{"formula": "VNiSi", "sg": "F-43m, no. 216", "xc": "PBEsol", "formation energy [eV per atom]": -0.4}
{"formula": "MnNiGeO4", "sg": "Imma, no. 74", "xc": "r²SCAN", "magnetic moment [μB per atom]": 0.0}
{"formula": "LiAlSe2", "sg": "R-3m", "xc": "mBJ", "electron effective mass [electron masses]": 0.44}
{"formula": "NiAs-type CrSb", "sg": "P6_3/mmc, no. 194", "case": "under an applied pressure of 5 GPa", "xc": "LDA", "density of states within about 0.2 eV of the Fermi level [states/eV per atom]": 0.708, "spin polarisation near the Fermi level [%]": 23.59, "largest spin moment on one atom [μB]": 2.161, "measured": "CrSb (P63/mmc) at ambient pressure: ordered moment 2.7 μB (for Cr, 298 K, neutron diffraction)"}
{"formula": "Rb2KVO8", "sg": "I-42m, no. 121", "xc": "PBEsol", "remark": "doubtful", "hole mass (harmonic mean over directions) [m_e]": 3.925}
{"formula": "In3GaAl2N6", "sg": "Cm, no. 8", "xc": "PET-OMat-S (machine-learned potential)", "lowest optical phonon at the zone centre (negative if imaginary) [cm⁻¹]": 88.31}
{"formula": "V6PtPd", "sg": "P4/mmm, no. 123", "case": "-1% (001) biaxial strain", "xc": "PBE", "strain normal to the (001) plane [%]": 1.514}
{"formula": "ordered In0.25Ga0.75S", "sg": "P3m1, no. 156", "case": "keeping the InGa3Se4 lattice", "xc": "PET-MAD-S 1.6+D3(BJ) (machine-learned potential)", "lowest optical phonon at the zone centre (negative if imaginary) [cm⁻¹]": 10.05}
{"formula": "Fe2CoNiB4", "sg": "Pm, no. 6", "case": "-1% (100) biaxial strain", "xc": "PBEsol", "lattice constant a [Å]": 3.975, "lattice constant b [Å]": 2.956, "lattice constant c [Å]": 5.155, "density [g/cm³]": 7.472, "mean distance to the nearest neighbour [Å]": 1.944, "shortest distance from Co to its first shell of neighbours [Å]": 2.071}
{"formula": "CsLiO", "sg": "Cmcm, no. 63", "xc": "PBEsol", "calculated band gap [eV]": 1.6}
{"formula": "MgCoF4", "sg": "Cmmm, no. 65", "xc": "PBE", "calculated band gap [eV]": 0.5}
{"formula": "Lu2Fe2In", "sg": "P4/mbm, no. 127", "xc": "PBE", "lattice constant a [Å]": 7.021, "lattice constant c [Å]": 3.995}
{"formula": "Co2AgCu", "sg": "R3m, no. 160", "case": "+1% (0001) biaxial strain", "xc": "PBEsol", "density of states within about 0.2 eV of the Fermi level [states/eV per atom]": 0.608, "mean Fermi velocity [10⁵ m/s]": 4.597, "spin polarisation near the Fermi level [%]": -48.80, "largest spin moment on one atom [μB]": 1.677, "energy relative to the unstrained cell [meV/atom]": 2.741, "mean in-plane stress, positive in tension [GPa]": 3.489}
{"formula": "W4Ag", "sg": "I4/mmm, no. 139", "xc": "PBE", "remark": "doubtful: it includes the strain energy of another functional's geometry", "formation energy [eV per atom]": 0.5}
{"formula": "W2MoGe3Si3", "sg": "I4mm, no. 107", "case": "+2% (001) biaxial strain", "xc": "r²SCAN", "remark": "doubtful: the average over energy may be far from the value at the Fermi level itself, and can even change the other way", "density of states within about 0.2 eV of the Fermi level [states/eV per atom]": 0.118}
{"formula": "In4CN3", "sg": "Pm-3m", "xc": "PET-MAD-S 1.6 (machine-learned potential)", "longitudinal speed of sound in a polycrystal [km/s]": 5.966, "transverse speed of sound in a polycrystal [km/s]": 3.298, "elastic Debye temperature [K]": 466.8}
{"formula": "FeB-type TiSi", "sg": "Pnma, no. 62", "xc": "LDA", "density of states within about 0.2 eV of the Fermi level [states/eV per atom]": 0.288}
{"formula": "Cs2SiF6", "sg": "Fm-3m", "xc": "PBE+D4", "calculated band gap [eV]": 7.2}
{"formula": "GaVC2", "sg": "Cm, no. 8", "xc": "PBEsol", "shortest distance from Ga to its first shell of neighbours [Å]": 1.997, "longest distance from Ga to its first shell of neighbours [Å]": 2.081}
{"formula": "La2VAlO6", "sg": "P4/mmm, no. 123", "xc": "SevenNet-0 (machine-learned potential)", "volume [Å³ per atom]": 12}
{"formula": "L12 ScIn3", "xc": "PBEsol", "Poisson's ratio (Hill average)": 0.318, "longitudinal speed of sound in a polycrystal [km/s]": 3.728, "transverse speed of sound in a polycrystal [km/s]": 1.925, "elastic Debye temperature [K]": 228.6}
{"formula": "ScGa2AlO6", "sg": "R3, no. 146", "case": "+3% (0001) biaxial strain", "xc": "MACE-MPA-0 (machine-learned potential)", "volume [Å³ per atom]": 10}
{"formula": "Ru3VO6", "sg": "R3, no. 146", "xc": "LDA", "remark": "doubtful", "calculated band gap [eV]": 0.0}
{"formula": "ordered LiCl0.5I0.5", "sg": "R-3m, no. 166", "xc": "LDA", "lattice constant a [Å]": 3.859, "lattice constant c [Å]": 18.62, "density [g/cm³]": 3.657, "mean distance to the nearest neighbour [Å]": 2.661, "shortest distance from Cl to its first shell of neighbours [Å]": 2.602, "longest distance from Cl to its first shell of neighbours [Å]": 2.602}
{"formula": "TiAg", "sg": "Pm-3m", "xc": "PBEsol", "magnetic moment [μB per atom]": 0.5}
{"formula": "ordered Mg0.5Zn0.5O", "sg": "P3m1, no. 156", "case": "P3m1 chemical order, 50% hetero-pairs", "xc": "AM05", "remark": "doubtful: it includes the strain energy of another functional's geometry", "energy relative to the P3m1 order with 38% unlike pairs [meV/atom]": -2.061}
{"formula": "TlInClBr", "sg": "P4mm", "case": "+2% uniaxial strain along [001], other dimensions held", "xc": "PBE", "mean distance to the nearest neighbour [Å]": 3.250, "shortest distance from Cl to its first shell of neighbours [Å]": 3.209, "longest distance from Cl to its first shell of neighbours [Å]": 4.093}
{"formula": "PbSiGe2", "sg": "R3m, no. 160", "case": "-1% strain applied along the [1-100] axis", "xc": "PW91", "volume [Å³ per atom]": 28}
{"formula": "GeSnO3", "sg": "Amm2, no. 38", "xc": "HSEsol", "calculated band gap [eV]": 2.1}
{"formula": "CdHF", "sg": "F-43m, no. 216", "xc": "PBE", "lattice constant a [Å]": 5.374, "density [g/cm³]": 5.666, "mean distance to the nearest neighbour [Å]": 2.327}
{"formula": "YTaO4", "sg": "P-4m2, no. 115", "xc": "SevenNet-l3i5 (machine-learned potential)", "lowest optical phonon at the zone centre (negative if imaginary) [cm⁻¹]": -171.9}
{"formula": "RuCo3Si4", "sg": "R3", "case": "+3% biaxial strain in the (0001) plane", "xc": "PBE", "volume [Å³ per atom]": 12}